Within vdW-DF3-opt2, MgSeO3 (R-3) is found to have an E<sub>exfol</sub> of 16.5 meV/Å².
Within r2SCAN+D4, BiTeCl (P63mc) (orbitals: Bi Cl Te) is found to have an E<sub>exfol</sub> of 13.7 meV/Å², a monolayer VBM Bi(s) fraction of 9 %, a relative Bi-p weight at the valence band edge of the isolated layer of 16 %, a monolayer VBM Cl(s) fraction of 1 %, a relative Cl-p weight at the valence band edge of the isolated layer of 14 % and a monolayer VBM Te(s) fraction of 1 %.
Within vdW-DF-cx, Mg(BF<sub>4</sub>)<sub>2</sub> (magnesium tetrafluoroborate) (P-3m1) is found to have an E<sub>exfol</sub> of 19.6 meV/Å².
GeTe<sub>4</sub>Zr (Cmc2<sub>1</sub>) was studied in r2SCAN+D4, where its E<sub>exfol</sub> equals 18.1 meV/Å², its ionisation energy of a free-standing layer equals 4.96 eV, its 2D magnetization M<sub>2D</sub> of a freestanding layer equals 0 μB per nm², its theoretical difference between the minimum direct gap and the fundamental band gap of the freestanding monolayer equals 0.00 eV and its theoretical bandgap difference ΔE<sub>g</sub> (isolated layer minus bulk crystal) equals 0.46 eV.
H<sub>2</sub>Mg<sub>4</sub>O<sub>5</sub> (P-3m1) was studied in vdW-DF3-opt2, where its E<sub>exfol</sub> equals 33.9 meV/Å², its ionisation energy of a free-standing layer equals 3.83 eV, its 2D magnetization M<sub>2D</sub> of a freestanding layer equals 0 μB per nm², its theoretical difference between the minimum direct gap and the fundamental band gap of the freestanding monolayer equals 0.00 eV and its theoretical bandgap difference ΔE<sub>g</sub> (isolated layer minus bulk crystal) equals -1.97 eV.
Within r2SCAN+rVV10, Cl<sub>2</sub>IrTh<sub>2</sub> (P-3m1) is found to have an E<sub>exfol</sub> of 14.5 meV/Å².
Within r2SCAN+D4, rhombohedral yttrium oxychloride is found to have an E<sub>exfol</sub> of 9.8 meV/Å².
ClGeI (P3m1) was studied in r2SCAN+D4, where its E<sub>exfol</sub> equals 10.6 meV/Å².
Within r2SCAN+rVV10, Na(HF)2F·H2O (C2221) (orbitals: F H Na O) is found to have an E<sub>exfol</sub> of 12.7 meV/Å², a monolayer VBM F(s) fraction of 0.0 %, a relative F-p weight at the valence band edge of the isolated layer of 4 %, a monolayer VBM H(s) fraction of 0.0 %, a monolayer VBM Na(s) fraction of 0.0 % and a monolayer VBM O(s) fraction of 0.0 %.
TlAuO (Fmmm) was studied in rev-vdW-DF2, where its E<sub>exfol</sub> equals 25.4 meV/Å².
Within r2SCAN+rVV10, hexagonal Ge2Sb2Te5 (P-3m1) is found to have an E<sub>exfol</sub> of 18.8 meV/Å².
Within r2SCAN+rVV10, As<sub>2</sub>Te<sub>3</sub> (arsenic tritelluride) (Cm) is found to have an E<sub>exfol</sub> of 19.3 meV/Å².
Ag<sub>2</sub>NaTaTe<sub>4</sub> (I-42m) was studied in r2SCAN+rVV10, where its E<sub>exfol</sub> equals 18.3 meV/Å².
Within optB86b-vdW, BiPoSe<sub>2</sub>Y (R3m) is found to have an E<sub>exfol</sub> of 31.9 meV/Å².
Within r2SCAN+rVV10, CCl<sub>2</sub>Hf<sub>2</sub> (P-3m1) is found to have an E<sub>exfol</sub> of 17.9 meV/Å².
Within r2SCAN+rVV10, In<sub>2</sub>Te<sub>3</sub> (diindium tritelluride) (C2/m) is found to have an E<sub>exfol</sub> of 13.5 meV/Å².
AsGaTe (Pmc2<sub>1</sub>) was studied in rev-vdW-DF2, where its E<sub>exfol</sub> equals 14.2 meV/Å².
BeClH (C222<sub>1</sub>) (orbitals: Be Cl H) was studied in r2SCAN+rVV10, where its E<sub>exfol</sub> equals 13.4 meV/Å², its monolayer VBM Be(s) fraction equals 1 %, its relative Be-p weight at the valence band edge of the isolated layer equals 3 %, its monolayer VBM Cl(s) fraction equals 0.0 %, its relative Cl-p weight at the valence band edge of the isolated layer equals 78 % and its monolayer VBM H(s) fraction equals 17 %.
TaOF<sub>3</sub> (tantalum oxytrifluoride) (Cmcm) was studied in r2SCAN+rVV10, where its E<sub>exfol</sub> equals 27.9 meV/Å².
Within optB86b-vdW, MoSeS (molybdenum sulfide selenide) (P3m1) is found to have an E<sub>exfol</sub> of 25.3 meV/Å².
Br<sub>2</sub>Pb<sub>2</sub>Te (R-3m) was studied in vdW-DF-cx, where its E<sub>exfol</sub> equals 12.8 meV/Å².
CI<sub>2</sub>Sc<sub>2</sub> (R-3m) was studied in r2SCAN+rVV10, where its E<sub>exfol</sub> equals 17.6 meV/Å².
Within rev-vdW-DF2, Al<sub>2</sub>Bi<sub>3</sub>Br<sub>7</sub>I<sub>2</sub>Te<sub>3</sub> (Cm) is found to have an E<sub>exfol</sub> of 24.7 meV/Å².
beta-zirconium nitride bromide was studied in r2SCAN+rVV10, where its E<sub>exfol</sub> equals 16.1 meV/Å².